Crystal, Space group, Functional, Result
Mg2CaK2Te4, C2/m, DFT-PBEsol, shear modulus (VRH average) 11.23 GPa; isotropic Young's modulus in the Voigt–Reuss–Hill (VRH) scheme 28.41 GPa; VRH Poisson's ratio 0.265; longitudinal wave speed c_L in a polycrystal 3.072 km/s; transverse acoustic velocity v_T in polycrystalline form 1.738 km/s
Ga2Ca3Sb4, C2/c, MACE-MPA-0 (machine-learned potential), shear modulus (VRH average) 18.35 GPa; isotropic Young's modulus in the Voigt–Reuss–Hill (VRH) scheme 46.59 GPa; VRH Poisson's ratio 0.270; longitudinal wave speed c_L in a polycrystal 3.560 km/s; transverse acoustic velocity v_T in polycrystalline form 2.000 km/s; Debye temperature from elastic wave velocities 213.2 K
Ru2TaZr, Fm-3m, MACE-MPA-0 (machine-learned potential), shear modulus (VRH average) 37.39 GPa; isotropic Young's modulus in the Voigt–Reuss–Hill (VRH) scheme 105.2 GPa; elastic stiffness constant C11 228.2 GPa; elastic stiffness constant C12 168.3 GPa; elastic stiffness constant C44 43.38 GPa; VRH Poisson's ratio 0.407
Sc2MgGeN4, I-42m, PET-OMat-S+D3(BJ) (machine-learned potential), shear modulus (VRH average) 53.68 GPa; isotropic Young's modulus in the Voigt–Reuss–Hill (VRH) scheme 143.1 GPa; elastic stiffness constant C11 190.4 GPa; elastic stiffness constant C12 119.0 GPa; elastic stiffness constant C13 120.5 GPa; elastic stiffness constant C33 183.7 GPa
In2Ag3Au, Pm, SevenNet-l3i5 (machine-learned potential), shear modulus (VRH average) 6.09 GPa; isotropic Young's modulus in the Voigt–Reuss–Hill (VRH) scheme 17.75 GPa; VRH Poisson's ratio 0.457; longitudinal wave speed c_L in a polycrystal 2.730 km/s; transverse acoustic velocity v_T in polycrystalline form 0.766 km/s; Debye temperature from elastic wave velocities 95.82 K
InScCl4Br2, C2, PET-OMAD-S+D3(BJ) (machine-learned potential), "shear modulus (VRH average) 9.39 GPa; isotropic Young's modulus in the Voigt–Reuss–Hill (VRH) scheme 23.99 GPa; Γ-point frequency of the computational cell's topmost phonon branch 315.9 cm^-1; E_mix (ref. ScCl2Br and InCl2Br, both C2/m) 12.03 meV atom⁻¹; VRH Poisson's ratio 0.277"
Al8CuRhW2, P312, MACE-MPA-0 (machine-learned potential), shear modulus (VRH average) 49.17 GPa; isotropic Young's modulus in the Voigt–Reuss–Hill (VRH) scheme 132.2 GPa; elastic stiffness constant C11 177.9 GPa; elastic stiffness constant C12 121.6 GPa; elastic stiffness constant C13 103.0 GPa; elastic stiffness constant C33 281.1 GPa
CuGeBi, P3m1, PET-OMat-S (machine-learned potential), shear modulus (VRH average) 11.27 GPa; isotropic Young's modulus in the Voigt–Reuss–Hill (VRH) scheme 31.23 GPa; elastic stiffness constant C11 102.7 GPa; elastic stiffness constant C12 52.90 GPa; elastic stiffness constant C13 27.69 GPa; elastic stiffness constant C33 43.24 GPa